- ordered NbAs₀.₅P₀.₅ (Imm2): HSE06 hybrid DFT computed band gap Eg 0.00 eV
- ordered Sr₀.₅Ca₀.₅AlSiO₄F (C2): GW (G0W0@r2SCAN) computed band gap Eg 8.19 eV
- ordered Mg₀.₅Cd₀.₂₅Zn₀.₂₅O (P4̄m2), at 4 gigapascals: evGW0@r2SCAN computed band gap Eg 3.55 eV
- Au2H2SeS (Cm): evGW0@r2SCAN computed band gap Eg 2.91 eV